First-principles data

SnTaHf6 (Pm-3) by DFT-r2SCAN => Sn 5p orbital occupancy per atom 3.1, EF-referenced center of mass of the occupied Sn 5p partial DOS -3.08 eV
PaBiSe4 (P2/m) by r2SCAN+rVV10 => Bi 6s orbital occupancy per atom 2.0, occupied Bi 6s band center relative to the valence band maximum -9.70 eV, Bi 6p orbital occupancy per atom 2.2, Pa 6d orbital occupancy per atom 2.7, Pa 5f orbital occupancy per atom 1.6, occupied Pa 5f band center relative to the valence band maximum -0.95 eV